Relaxed structures from a DFT study of Ti on Ga's site in Ga3AlP4 (P-43m)

They can include metastable forms and reference structures, such as a clean host or a free molecule. Learned potentials proposed many of the starting structures, and made any amorphous part.

A periodic cell (Al6Ga17P24Ti, charge +1), relaxed in r2SCAN with forces of up to 0.11 eV/Å left:
48
Lattice="-5.4595 -5.4595 5.4595 -5.4595 5.4595 5.4595 -5.4595 0 -10.9189" pbc="T T T"
P -6.846 1.343 -6.804
Ga -8.16 -2.701 -5.486
Al -5.427 -0.01 -5.447
Ga -8.216 2.758 -5.433
P -9.533 -4.111 -4.109
P -6.81 -1.365 -4.096
P -9.553 1.365 -4.091
Ga -8.151 0.027 -2.756
Ti -10.921 -2.717 -2.724
Ga -2.729 -0.018 -2.73
Ga -10.916 2.736 -2.73
Ga -5.452 2.725 -2.728
P -4.095 -1.368 -1.361
P -12.28 1.367 -1.367
P -6.816 1.369 -1.362
P -9.547 4.083 -1.36
P -9.523 -1.335 -1.341
Ga -8.16 -2.752 0.027
Al -10.931 0.022 0.021
Al -5.458 -0.005 -0.004
Al -0.028 -0.008 -0.012
Ga -8.183 2.72 0.007
P -9.544 -4.095 1.373
P -12.276 -1.366 1.37
P -6.816 -1.361 1.37
P -9.547 1.365 1.372
P -4.1 1.366 1.36
P -6.821 4.092 1.362
Ga -5.46 -2.735 2.729
Ga -8.185 -0.006 2.729
Ga -2.747 -0.022 2.697
Ga -10.908 2.727 2.734
Ga -5.466 2.726 2.724
Ga -13.626 -0.022 2.762
P -6.829 -4.097 4.083
P -9.555 -1.359 4.088
P -4.098 -1.366 4.092
P -12.272 1.365 4.099
P -6.826 1.365 4.089
P -4.107 4.095 4.095
Ga -8.213 -2.754 5.429
Al -5.444 0.021 5.44
Al -10.916 -0.006 5.463
Ga -8.191 2.721 5.452
P -6.852 -1.337 6.801
P -9.558 1.369 6.82
P -6.826 4.083 6.82
Ga -8.223 0.027 8.215

A periodic cell (Al6Ga17P24Ti, charge -1, atomic moments summing to 1.5 μB), relaxed in r2SCAN:
48
Lattice="-5.4595 -5.4595 5.4595 -5.4595 5.4595 5.4595 -5.4595 0 -10.9189" pbc="T T T"
Ga -8.199 -0.021 -8.171
P -9.565 -1.375 -6.808
P -6.871 1.309 -6.775
Ga -8.174 -2.749 -5.466
Ga -8.201 2.709 -5.452
Al -5.473 -0.015 -5.447
P -9.505 -4.149 -4.14
P -6.821 -1.378 -4.08
P -9.563 1.361 -4.085
P -12.28 4.093 -4.096
Ti -10.918 -2.725 -2.728
Ga -5.465 -2.729 -2.711
Ga -8.173 0.012 -2.718
Ga -2.73 -0.007 -2.73
Ga -10.917 2.725 -2.728
P -6.826 -4.099 -1.356
P -4.097 -1.363 -1.354
P -12.273 1.362 -1.373
P -6.797 1.382 -1.37
P -9.552 4.094 -1.363
P -9.501 -1.311 -1.313
Ga -8.175 -2.713 0.012
Al -16.362 -0.013 -0.011
Al -10.897 0.018 0.009
Al -5.456 0.007 0.008
Ga -8.186 2.728 -0.008
P -12.269 -1.375 1.347
P -9.541 -4.103 1.36
P -6.809 -1.361 1.383
P -9.55 1.387 1.384
P -4.086 1.361 1.359
P -6.82 4.096 1.357
Ga -10.907 -2.726 2.706
Ga -13.632 -0.02 2.711
Ga -8.186 0.005 2.729
Ga -5.45 2.731 2.712
Ga -5.466 -2.729 2.753
P -6.835 -4.104 4.097
P -9.563 -1.359 4.076
P -6.822 1.386 4.076
P -4.093 4.082 4.082
Ga -8.199 -2.714 5.444
Al -10.919 0.005 5.455
Al -5.476 0.015 5.452
Ga -8.187 2.728 5.465
P -6.875 -1.313 6.772
P -9.575 1.383 6.827
Ga -8.201 0.013 8.176

A periodic cell (Al6Ga17P24Ti, atomic moments summing to 0.8 μB), relaxed in r2SCAN:
48
Lattice="-5.4595 -5.4595 5.4595 -5.4595 5.4595 5.4595 -5.4595 0 -10.9189" pbc="T T T"
P -6.875 1.324 -6.799
Ga -8.168 -2.726 -5.473
Al -5.45 -0.004 -5.458
Ga -8.209 2.732 -5.446
P -9.504 -4.13 -4.115
P -6.812 -1.366 -4.094
P -9.56 1.365 -4.09
Ti -10.919 -2.717 -2.723
Ga -8.15 0.03 -2.741
Ga -2.728 -0.011 -2.731
Ga -10.917 2.731 -2.729
P -4.094 -1.368 -1.362
P -12.275 1.366 -1.368
P -6.798 1.381 -1.368
P -9.548 4.09 -1.363
P -9.487 -1.32 -1.339
Ga -8.164 -2.735 0.016
Al -10.909 0.01 0.003
Al -5.456 0.001 -0.001
Al -0.005 -0.003 0
Ga -8.183 2.724 -0.003
P -9.542 -4.1 1.364
P -12.266 -1.375 1.352
P -6.814 -1.36 1.373
P -9.545 1.37 1.371
P -4.096 1.361 1.364
P -6.82 4.09 1.363
Ga -10.902 -2.728 2.717
Ga -5.47 -2.73 2.741
Ga -13.623 -0.027 2.729
Ga -8.186 -0.003 2.73
Ga -2.752 -0.028 2.729
Ga -10.914 2.726 2.733
Ga -5.459 2.726 2.726
P -6.831 -4.101 4.095
P -9.559 -1.359 4.087
P -4.11 -1.375 4.108
P -12.277 1.361 4.095
P -6.827 1.369 4.089
P -4.104 4.095 4.095
Ga -8.208 -2.736 5.442
Al -10.92 0 5.46
Al -5.465 0.009 5.459
Ga -8.191 2.724 5.46
P -6.885 -1.323 6.8
P -9.574 1.38 6.825
P -6.826 4.089 6.823
Ga -8.221 0.03 8.198

A periodic cell (Al6Ga17P24Ti, charge -3), relaxed in r2SCAN:
48
Lattice="-5.4595 -5.4595 5.4595 -5.4595 5.4595 5.4595 -5.4595 0 -10.9189" pbc="T T T"
P -6.818 -1.355 -9.546
Ga -8.199 -0.009 -8.168
P -9.559 -1.376 -6.808
P -6.878 1.357 -6.775
Ga -8.148 -2.736 -5.478
Al -5.462 0.007 -5.47
Al -10.906 -5.437 -5.439
Al -10.925 -0.021 -5.438
Ga -8.226 2.739 -5.442
P -9.52 -4.064 -4.119
P -6.791 -1.367 -4.103
P -9.569 1.355 -4.079
Ti -10.935 -2.733 -2.703
Ga -8.173 -0.008 -2.734
Ga -2.731 -0.014 -2.729
Ga -10.916 2.723 -2.728
P -12.263 1.346 -1.385
P -6.802 1.381 -1.377
P -9.551 4.108 -1.376
P -9.498 -1.359 -1.337
P -4.099 -1.362 -1.348
Ga -8.149 -2.733 0.014
Al -10.895 -0.014 -0.025
Al -5.459 0.012 0.003
Ga -8.189 2.732 -0.016
P -12.272 -1.368 1.343
P -9.531 -4.104 1.359
P -6.805 -1.354 1.382
P -9.554 1.368 1.363
P -4.103 1.36 1.356
P -6.821 4.091 1.36
Ga -10.905 -2.726 2.703
Ga -13.636 0.007 2.693
Ga -8.188 0.007 2.727
Ga -10.913 2.723 2.74
Ga -5.459 2.722 2.727
Ga -5.469 -2.727 2.75
P -6.842 -4.107 4.092
P -9.574 -1.356 4.077
P -12.265 1.352 4.107
P -6.82 1.36 4.1
P -4.123 4.102 4.108
Ga -8.214 -2.732 5.43
Al -10.918 0.005 5.463
Ga -8.183 2.733 5.471
P -6.867 -1.366 6.793
P -9.574 1.383 6.832
Ga -8.199 -0.005 8.179

A periodic cell (Al6Ga17P24Ti, charge -3, atomic moments summing to 1.5 μB), relaxed in r2SCAN:
48
Lattice="-5.4595 -5.4595 5.4595 -5.4595 5.4595 5.4595 -5.4595 0 -10.9189" pbc="T T T"
P -6.818 -1.358 -9.553
Ga -8.207 -0.025 -8.168
P -9.571 -1.382 -6.805
P -6.891 1.3 -6.749
Ga -8.172 -2.754 -5.471
Al -5.471 -0.016 -5.439
Ga -8.208 2.71 -5.447
P -9.506 -4.136 -4.149
P -6.822 -1.385 -4.083
P -9.568 1.358 -4.073
Ti -10.934 -2.773 -2.709
Ga -5.463 -2.736 -2.714
Ga -8.179 -0.001 -2.709
Ga -2.729 -0.002 -2.732
Ga -10.918 2.72 -2.727
P -4.099 -1.352 -1.357
P -12.267 1.356 -1.382
P -6.798 1.388 -1.368
P -9.556 4.1 -1.363
P -9.515 -1.338 -1.328
Ga -8.171 -2.702 0.007
Al -10.894 0.004 -0.007
Al -5.452 0.017 0.004
Ga -8.187 2.738 -0.008
P -12.264 -1.379 1.344
P -9.542 -4.1 1.354
P -6.803 -1.34 1.384
P -9.553 1.382 1.371
P -4.083 1.36 1.36
P -6.815 4.107 1.358
Ga -10.903 -2.726 2.708
Ga -5.469 -2.728 2.749
Ga -13.632 -0.015 2.703
Ga -8.182 0.023 2.727
Ga -5.45 2.729 2.713
P -6.835 -4.101 4.1
P -9.567 -1.337 4.073
P -12.286 1.357 4.1
P -6.815 1.383 4.086
P -4.093 4.082 4.085
Ga -8.198 -2.696 5.449
Al -10.919 0.014 5.455
Al -5.474 0.003 5.465
Ga -8.182 2.743 5.461
P -6.851 -1.336 6.786
P -9.572 1.39 6.82
Ga -8.194 0.004 8.161
Al -10.903 -0.009 10.903

A periodic cell (Al6Ga17P24Ti, charge -2, atomic moments summing to 1.2 μB), relaxed in r2SCAN:
48
Lattice="-5.4595 -5.4595 5.4595 -5.4595 5.4595 5.4595 -5.4595 0 -10.9189" pbc="T T T"
Ga -8.196 -0.016 -8.17
P -9.561 -1.378 -6.81
P -6.864 1.313 -6.769
Ga -8.172 -2.759 -5.467
Ga -8.204 2.699 -5.452
Al -5.468 -0.015 -5.442
P -9.517 -4.14 -4.142
P -6.816 -1.385 -4.081
P -9.565 1.359 -4.083
P -4.082 1.356 -4.099
P -12.278 4.091 -4.096
Ti -10.922 -2.722 -2.724
Ga -5.462 -2.73 -2.708
Ga -8.174 0.004 -2.716
Ga -2.729 -0.01 -2.73
Ga -10.918 2.717 -2.729
P -4.099 -1.35 -1.354
P -12.272 1.359 -1.373
P -6.802 1.383 -1.371
P -9.555 4.091 -1.362
P -9.505 -1.32 -1.304
Ga -8.171 -2.711 0.016
Al -10.898 0.017 0.015
Al -5.457 0.009 0.005
Ga -8.187 2.736 -0.005
P -12.273 -1.377 1.348
P -6.804 -1.348 1.385
P -9.549 1.384 1.383
P -4.084 1.358 1.357
P -6.819 4.107 1.359
Ga -10.907 -2.721 2.705
Ga -13.638 -0.013 2.709
Ga -8.186 0 2.729
Ga -5.451 2.731 2.709
Ga -5.467 -2.724 2.753
P -6.832 -4.106 4.096
P -9.571 -1.347 4.077
P -12.287 1.356 4.104
P -6.821 1.383 4.077
P -4.095 4.077 4.083
Ga -8.201 -2.712 5.439
Al -5.473 0.015 5.445
Al -5.447 5.447 5.444
Al -10.92 0.007 5.457
Ga -8.185 2.738 5.461
P -6.868 -1.322 6.762
P -9.569 1.385 6.827
Ga -8.199 0.007 8.171

A periodic cell (Al6Ga17P24Ti, charge -2, atomic moments summing to 1.8 μB), relaxed in r2SCAN:
48
Lattice="-5.4595 -5.4595 5.4595 -5.4595 5.4595 5.4595 -5.4595 0 -10.9189" pbc="T T T"
P -6.897 1.297 -6.755
Ga -8.171 -2.74 -5.472
Al -5.478 -0.015 -5.443
Ga -8.207 2.723 -5.446
P -9.492 -4.146 -4.153
P -6.827 -1.378 -4.078
P -9.566 1.364 -4.073
Ti -10.929 -2.779 -2.716
Ga -5.467 -2.737 -2.715
Ga -8.185 0.004 -2.709
Ga -2.728 0.004 -2.732
Ga -10.917 2.735 -2.728
P -4.095 -1.365 -1.36
P -12.266 1.362 -1.384
P -6.798 1.385 -1.367
P -9.553 4.105 -1.363
P -9.518 -1.332 -1.331
Ga -8.177 -2.704 0.005
Al -16.357 -0.012 -0.012
Al -10.897 0.006 -0.011
Al -5.45 0.016 0.004
Ga -8.187 2.729 -0.009
P -12.261 -1.379 1.347
P -9.544 -4.099 1.354
P -6.807 -1.35 1.38
P -1.364 -1.354 1.366
P -9.556 1.386 1.373
P -4.084 1.362 1.36
P -6.816 4.095 1.358
Ga -10.903 -2.734 2.712
Ga -5.47 -2.734 2.746
Ga -13.628 -0.021 2.704
Ga -8.182 0.031 2.727
Ga -5.446 2.728 2.714
Ga -2.753 -0.03 2.753
P -6.835 -4.099 4.102
P -4.117 -1.381 4.116
P -9.561 -1.348 4.074
P -12.286 1.36 4.102
P -6.813 1.385 4.084
Ga -8.196 -2.698 5.451
Al -10.919 0.014 5.456
Al -5.473 0.004 5.472
Ga -8.183 2.732 5.463
P -6.853 -1.329 6.791
P -9.573 1.386 6.822
Ga -8.189 0.006 8.165
P -9.548 -1.372 9.54

A periodic cell (Al12Ga35P48Ti, charge +1), relaxed in r2SCAN:
96
Lattice="5.4595 10.9189 5.4595 5.4595 5.4595 -10.9189 -5.4595 10.9189 -5.4595" pbc="T T T"
P 4.095 12.282 -12.28
P 1.364 15.01 -12.284
Ga 2.736 13.649 -10.913
Al 0.018 16.365 -10.901
Ga 2.757 19.09 -10.892
P 4.088 9.563 -9.551
P 1.361 12.285 -9.559
P -1.369 15.016 -9.553
P 4.095 15.02 -9.554
P 4.098 20.483 -9.55
P 1.364 17.748 -9.549
Ti 5.466 8.169 -8.183
Ga 2.711 10.951 -8.162
Ga 0.002 13.659 -8.188
Ga 5.461 13.66 -8.188
Ga 2.734 16.38 -8.184
Ga 5.46 19.104 -8.188
Ga 2.728 21.84 -8.185
Ga 5.458 24.561 -8.189
P 4.067 6.813 -6.8
P 1.354 9.564 -6.827
P 6.842 9.572 -6.821
P -1.365 12.286 -6.829
P 4.1 12.296 -6.819
P 1.366 15.019 -6.825
P 6.825 15.021 -6.825
P 4.093 17.749 -6.822
P 1.365 20.477 -6.826
P 6.823 20.481 -6.827
P 4.094 23.206 -6.821
Ga 2.729 2.729 -5.458
Al -0.004 10.928 -5.452
Ga 8.183 13.647 -5.465
Ga -2.704 13.684 -5.491
Ga 2.729 13.657 -5.455
Al 0.008 16.387 -5.462
Al 5.453 16.377 -5.464
Al 10.902 16.367 -5.474
Ga 2.728 19.112 -5.459
Ga 8.169 19.091 -5.482
Al 5.454 21.835 -5.459
Ga 2.7 8.225 -5.432
Al 5.445 10.933 -5.446
P 1.357 6.826 -4.099
P -1.363 9.552 -4.096
P 4.094 9.561 -4.087
P -4.064 12.273 -4.116
P 1.364 12.291 -4.097
P 6.824 12.287 -4.096
P -1.357 15.021 -4.096
P 4.093 15.021 -4.094
P 9.553 15.01 -4.096
P 1.366 17.749 -4.096
P 6.813 17.751 -4.1
P 4.091 20.479 -4.094
Ga 8.164 16.361 -2.756
Ga -2.73 5.462 -2.733
Ga 2.734 5.47 -2.732
Ga 0.004 8.194 -2.724
Ga 5.46 8.192 -2.722
Ga -2.701 10.899 -2.701
Ga 2.728 10.93 -2.725
Ga 5.452 13.648 -2.732
Ga 0.008 13.653 -2.729
Ga 2.73 16.384 -2.729
Ga 0 19.111 -2.735
Ga 5.45 19.112 -2.73
Ga 2.725 21.842 -2.733
P 1.36 4.104 -1.375
P 4.096 6.827 -1.363
P 1.367 9.561 -1.367
P -1.35 12.287 -1.36
P 4.097 12.287 -1.361
P 1.367 15.018 -1.368
P 6.823 15.013 -1.368
P -1.357 17.747 -1.359
P 4.097 17.747 -1.364
P 1.363 20.477 -1.366
Al 0.018 5.475 -0.007
Ga 2.735 8.197 -0.004
Al 0.011 10.918 0.009
Al 5.46 10.918 -0.001
Ga 2.731 13.653 -0.002
Al 0.007 16.375 -0.001
Al 5.455 16.377 -0.005
Ga 2.728 19.108 -0.003
P 1.364 6.838 1.361
P 4.095 9.559 1.365
P 1.368 12.292 1.364
P 6.82 12.287 1.361
P 4.093 15.019 1.363
P 1.364 17.749 1.361
Ga 2.755 5.491 2.704
Ga 2.728 10.92 2.725
Ga 5.459 13.652 2.721
P 4.097 12.289 4.088

A periodic cell (Al12Ga35P48Ti, charge -1, atomic moments summing to 1.4 μB), relaxed in r2SCAN:
96
Lattice="5.4595 10.9189 5.4595 5.4595 5.4595 -10.9189 -5.4595 10.9189 -5.4595" pbc="T T T"
Ga 2.729 10.921 -13.647
Ga 0 13.657 -13.648
Ga 2.743 21.847 -13.633
P 1.366 15.023 -12.286
P 4.092 17.742 -12.283
Ga 2.722 8.205 -10.927
Al 5.441 10.92 -10.926
Ga 2.724 13.648 -10.925
Al -0.024 16.366 -10.914
Ga 2.737 19.126 -10.914
P 4.049 9.598 -9.598
P 1.351 12.297 -9.563
P 4.092 15.015 -9.556
P 1.36 17.742 -9.566
P 6.818 17.739 -9.556
P -1.369 15.004 -9.538
P 4.105 20.479 -9.545
Ga 2.719 5.45 -8.165
Ga 0.008 8.186 -8.19
Ti 5.461 8.185 -8.188
Ga -2.721 10.922 -8.19
Ga 2.718 10.927 -8.207
Ga -0.001 13.644 -8.194
Ga 5.458 13.641 -8.191
Ga 2.723 16.382 -8.195
Ga 5.459 19.109 -8.19
Ga 2.729 21.842 -8.189
P 4.053 6.78 -6.78
P 1.37 9.553 -6.827
P 6.87 9.605 -6.782
P -1.341 12.278 -6.836
P 4.095 12.278 -6.823
P 1.364 15.011 -6.832
P 6.822 15.014 -6.829
P 4.099 17.737 -6.827
P 9.557 17.738 -6.817
P 1.362 20.47 -6.829
P 6.811 20.475 -6.838
P 4.095 23.206 -6.823
Ga 2.727 2.73 -5.454
Ga -2.725 8.19 -5.462
Ga 2.718 8.163 -5.452
Al -5.436 10.906 -5.465
Al 0.006 10.907 -5.466
Al 5.479 10.923 -5.451
Ga -2.719 13.623 -5.469
Ga 2.731 13.643 -5.465
Ga 8.194 13.653 -5.456
Al -0.003 16.366 -5.463
Al 5.463 16.375 -5.454
Ga 2.732 19.103 -5.464
Al 5.459 21.836 -5.462
Al -0.003 5.456 -5.449
P 1.348 6.819 -4.076
P -1.346 9.542 -4.1
P 4.09 9.555 -4.103
P -4.053 12.24 -4.14
P 1.362 12.282 -4.099
P 6.82 12.301 -4.084
P -1.368 15.014 -4.099
P 4.091 15.011 -4.095
P 9.552 15.022 -4.095
P 1.361 17.738 -4.108
P 6.825 17.74 -4.098
P 4.095 20.469 -4.099
Ga -2.72 10.91 -2.754
Ga -0.001 2.727 -2.72
Ga 2.723 5.453 -2.724
Ga -0.004 8.183 -2.73
Ga 5.455 8.186 -2.74
Ga 2.728 10.911 -2.734
Ga -0.007 13.644 -2.733
Ga 5.452 13.646 -2.719
Ga 2.729 16.379 -2.733
Ga 0.011 19.108 -2.737
P 1.365 4.093 -1.359
P -1.366 6.835 -1.371
P 4.097 6.822 -1.364
P 1.36 9.553 -1.367
P 4.088 12.277 -1.363
P 1.363 15.013 -1.369
P 6.803 15.002 -1.356
P 4.098 17.739 -1.366
P -1.346 17.76 -1.365
P 1.372 20.464 -1.386
Ga 2.725 8.183 0
Al -0.006 10.917 -0.005
Al 5.459 10.914 -0.001
Ga 2.724 13.644 0.001
Al 0.002 16.379 -0.001
P 1.363 6.82 1.359
P 4.094 9.552 1.361
P 6.818 12.281 1.364
P 4.089 15.009 1.366
P 1.363 17.747 1.362
Ga 2.735 10.921 2.732

A periodic cell (Al12Ga35P48Ti, atomic moments summing to 0.8 μB), relaxed in r2SCAN:
96
Lattice="5.4595 10.9189 5.4595 5.4595 5.4595 -10.9189 -5.4595 10.9189 -5.4595" pbc="T T T"
Ga 2.729 10.92 -13.646
Ga -0.001 13.651 -13.648
P 4.095 12.284 -12.279
P 1.366 15.019 -12.286
Al 5.458 10.919 -10.917
Ga 2.729 13.65 -10.918
Al -0.004 16.377 -10.919
Ga 2.752 19.11 -10.902
P 4.052 9.578 -9.569
P 1.351 12.296 -9.561
P -1.369 15.018 -9.554
P 4.094 15.017 -9.555
P 1.362 17.747 -9.561
P 4.106 20.48 -9.547
Ga -0.002 8.191 -8.19
Ti 5.465 8.178 -8.184
Ga -2.727 10.927 -8.19
Ga 2.709 10.943 -8.188
Ga 5.459 13.648 -8.19
Ga 0 13.659 -8.195
Ga 2.729 16.383 -8.191
Ga 5.461 19.108 -8.189
Ga 2.729 21.84 -8.19
P 4.04 6.8 -6.799
P 1.359 9.561 -6.827
P 6.874 9.586 -6.805
P -1.35 12.288 -6.834
P 4.096 12.286 -6.822
P 1.365 15.019 -6.829
P 6.822 15.016 -6.827
P 4.096 17.746 -6.826
P 9.557 17.745 -6.819
P 1.364 20.475 -6.828
P 6.814 20.479 -6.831
P 4.092 23.208 -6.823
Ga 2.725 2.732 -5.458
Ga -2.727 8.192 -5.459
Al -5.455 10.918 -5.457
Al 0.002 10.92 -5.459
Al 5.462 10.919 -5.459
Ga -2.707 13.654 -5.479
Ga 2.729 13.65 -5.462
Ga 8.191 13.651 -5.462
Al 0.005 16.381 -5.462
Al 5.455 16.375 -5.462
Ga 2.731 19.11 -5.461
Ga 8.171 19.11 -5.473
Al 5.455 21.839 -5.46
Ga 2.705 8.193 -5.441
P 1.349 6.821 -4.087
P -1.349 9.545 -4.096
P 4.092 9.559 -4.097
P -4.038 12.26 -4.12
P 1.363 12.288 -4.098
P 6.822 12.288 -4.097
P -1.359 15.022 -4.098
P 4.091 15.015 -4.096
P 9.552 15.018 -4.094
P 1.365 17.748 -4.099
P 6.814 17.745 -4.102
P 4.092 20.477 -4.096
Ga 0 2.731 -2.727
Ga 2.728 5.462 -2.729
Ga 0.001 8.185 -2.724
Ga 5.458 8.191 -2.733
Ga -2.702 10.903 -2.728
Ga 2.728 10.92 -2.729
Ga 5.451 13.643 -2.731
Ga 0.001 13.65 -2.73
Ga -2.704 16.404 -2.73
Ga 2.73 16.382 -2.731
Ga 8.163 16.363 -2.732
Ga 0.009 19.116 -2.731
P 1.364 4.099 -1.364
P 4.098 6.826 -1.366
P 1.365 9.554 -1.366
P -1.354 12.284 -1.359
P 4.093 12.282 -1.364
P 1.367 15.017 -1.367
P 6.806 15.005 -1.365
P 4.096 17.745 -1.364
P -1.344 17.758 -1.36
P 1.369 20.481 -1.367
Ga 2.732 8.19 0
Al 0.006 10.916 0.003
Al 5.46 10.917 -0.002
Ga 2.729 13.648 0
Al 0.008 16.378 0.002
Al 5.452 16.375 0.002
P 1.365 6.827 1.361
P 4.097 9.557 1.364
P 1.365 12.286 1.365
P 6.818 12.286 1.363
P 4.09 15.013 1.367
P 1.366 17.749 1.364
Ga 2.733 10.921 2.732

A periodic cell (Al6Ga17P24Ti, charge +1), relaxed in HSE06:
48
Lattice="-5.4595 -5.4595 5.4595 -5.4595 5.4595 5.4595 -5.4595 0 -10.9189" pbc="T T T"
P -6.834 1.353 -6.823
Ga -8.168 -2.701 -5.476
Al -5.435 -0.005 -5.451
Ga -8.206 2.758 -5.442
P -9.547 -4.1 -4.092
P -6.811 -1.363 -4.094
P -9.553 1.369 -4.098
P -4.095 1.364 -4.087
Ga -8.161 0.024 -2.755
Ti -10.92 -2.716 -2.723
Ga -2.725 -0.006 -2.731
Ga -10.917 2.733 -2.73
P -9.534 -1.352 -1.351
P -4.084 -1.368 -1.363
P -12.281 1.371 -1.36
P -6.814 1.36 -1.362
P -9.555 4.09 -1.362
Ga -8.163 -2.758 0.024
Al -10.929 0.017 0.014
Al -5.451 -0.008 -0.006
Al -0.021 -0.004 -0.007
Ga -8.186 2.722 -0.003
P -12.273 -1.365 1.366
P -6.821 -1.357 1.362
P -9.547 1.362 1.365
P -4.103 1.364 1.366
P -6.828 4.089 1.361
Ga -10.912 -2.73 2.737
Ga -5.462 -2.731 2.72
Ga -8.188 -0.006 2.731
Ga -2.747 -0.023 2.7
Ga -10.903 2.729 2.732
Ga -5.468 2.73 2.727
Ga -13.628 -0.021 2.759
P -6.819 -4.093 4.089
P -9.555 -1.358 4.098
P -4.103 -1.368 4.095
P -12.271 1.366 4.093
P -6.824 1.362 4.093
P -4.104 4.098 4.096
Ga -8.211 -2.756 5.435
Al -5.445 0.016 5.446
Al -10.924 -0.006 5.465
Ga -8.187 2.721 5.458
P -6.837 -1.355 6.812
P -9.557 1.361 6.821
P -6.82 4.088 6.821
Ga -8.212 0.023 8.213

A periodic cell (Al6Ga17P24Ti, net moment 1 μB), relaxed in HSE06:
48
Lattice="-5.4595 -5.4595 5.4595 -5.4595 5.4595 5.4595 -5.4595 0 -10.9189" pbc="T T T"
P -6.875 1.324 -6.799
Ga -8.168 -2.726 -5.473
Al -5.45 -0.004 -5.458
Ga -8.209 2.732 -5.446
P -9.504 -4.13 -4.115
P -6.812 -1.366 -4.094
P -9.56 1.365 -4.09
Ti -10.919 -2.717 -2.723
Ga -8.15 0.03 -2.741
Ga -2.728 -0.011 -2.731
Ga -10.917 2.731 -2.729
P -4.094 -1.368 -1.362
P -12.275 1.366 -1.368
P -6.798 1.381 -1.368
P -9.548 4.09 -1.363
P -9.487 -1.32 -1.339
Ga -8.164 -2.735 0.016
Al -10.909 0.01 0.003
Al -5.456 0.001 -0.001
Al -0.005 -0.003 0
Ga -8.183 2.724 -0.003
P -9.542 -4.1 1.364
P -12.266 -1.375 1.352
P -6.814 -1.36 1.373
P -9.545 1.37 1.371
P -4.096 1.361 1.364
P -6.82 4.09 1.363
Ga -10.902 -2.728 2.717
Ga -5.47 -2.73 2.741
Ga -13.623 -0.027 2.729
Ga -8.186 -0.003 2.73
Ga -2.752 -0.028 2.729
Ga -10.914 2.726 2.733
Ga -5.459 2.726 2.726
P -6.831 -4.101 4.095
P -9.559 -1.359 4.087
P -4.11 -1.375 4.108
P -12.277 1.361 4.095
P -6.827 1.369 4.089
P -4.104 4.095 4.095
Ga -8.208 -2.736 5.442
Al -10.92 0 5.46
Al -5.465 0.009 5.459
Ga -8.191 2.724 5.46
P -6.885 -1.323 6.8
P -9.574 1.38 6.825
P -6.826 4.089 6.823
Ga -8.221 0.03 8.198

A periodic cell (Al6Ga17P24Ti, charge -1, net moment 2 μB), relaxed in HSE06:
48
Lattice="-5.4595 -5.4595 5.4595 -5.4595 5.4595 5.4595 -5.4595 0 -10.9189" pbc="T T T"
P -6.823 -1.357 -9.55
Ga -8.206 -0.026 -8.154
P -9.573 -1.39 -6.8
P -6.872 1.3 -6.769
Ga -8.169 -2.758 -5.463
Ga -8.204 2.702 -5.457
Al -10.892 5.439 -5.47
Al -5.482 -0.022 -5.446
P -9.506 -4.153 -4.146
P -6.821 -1.384 -4.069
P -9.563 1.36 -4.079
P -4.084 1.352 -4.11
Ti -10.92 -2.722 -2.726
Ga -5.464 -2.728 -2.698
Ga -8.172 0.012 -2.709
Ga -2.725 0.003 -2.73
Ga -10.916 2.731 -2.731
P -4.089 -1.357 -1.351
P -12.268 1.36 -1.38
P -6.798 1.388 -1.367
P -9.552 4.103 -1.367
P -9.497 -1.306 -1.305
Ga -8.173 -2.708 0.011
Al -10.898 0.014 0.007
Al -5.457 0.009 0.005
Ga -8.194 2.732 -0.008
P -12.262 -1.389 1.343
P -6.812 -1.353 1.385
P -9.562 1.389 1.383
P -4.08 1.352 1.357
P -6.823 4.102 1.351
Ga -10.899 -2.731 2.707
Ga -13.632 -0.024 2.694
Ga -8.188 0.017 2.731
Ga -5.448 2.731 2.699
Ga -5.475 -2.73 2.752
P -6.828 -4.106 4.111
P -9.565 -1.353 4.075
P -12.294 1.352 4.099
P -6.812 1.391 4.075
P -4.093 4.077 4.071
Ga -8.201 -2.707 5.446
Al -10.918 0.011 5.455
Al -5.476 0.016 5.453
Ga -8.18 2.731 5.467
P -6.875 -1.306 6.763
P -9.575 1.387 6.829
Ga -8.199 0.011 8.168

A periodic cell (Al6Ga17P24Ti, charge -3), relaxed in HSE06:
48
Lattice="-5.4595 -5.4595 5.4595 -5.4595 5.4595 5.4595 -5.4595 0 -10.9189" pbc="T T T"
P -6.818 -1.347 -9.539
P -9.556 -1.382 -6.8
P -6.881 1.331 -6.789
Ga -8.164 -2.765 -5.474
Al -5.472 0.01 -5.479
Ga -8.217 2.706 -5.458
P -9.541 -4.089 -4.131
P -6.803 -1.382 -4.099
P -9.571 1.349 -4.084
P -4.089 1.356 -4.109
Ti -10.891 -2.731 -2.66
Ga -8.167 0.016 -2.726
Ga -2.735 -0.007 -2.727
Ga -10.911 2.713 -2.72
P -12.266 1.339 -1.387
P -6.801 1.392 -1.373
P -9.547 4.097 -1.379
P -4.107 -1.351 -1.349
P -9.47 -1.333 -1.304
Ga -8.158 -2.748 0.014
Al -10.891 0.007 -0.017
Al -5.456 0.015 0.014
Ga -8.193 2.721 -0.014
P -12.266 -1.38 1.331
P -6.807 -1.349 1.385
P -9.56 1.383 1.368
P -4.097 1.369 1.352
P -6.821 4.101 1.361
Ga -10.904 -2.734 2.701
Ga -5.461 -2.708 2.746
Ga -13.647 0.012 2.677
Ga -8.183 0.016 2.732
Ga -2.757 -0.02 2.748
Ga -10.922 2.714 2.746
Ga -5.456 2.745 2.723
P -6.84 -4.098 4.084
P -9.574 -1.345 4.071
P -12.284 1.344 4.097
P -6.817 1.369 4.099
P -4.113 4.095 4.109
Ga -8.203 -2.688 5.438
Al -5.46 -5.452 5.457
Al -10.912 0.005 5.465
Al -5.48 -0.035 5.474
Ga -8.181 2.768 5.466
P -6.843 -1.378 6.818
P -9.566 1.382 6.821
Ga -8.199 -0.029 8.166
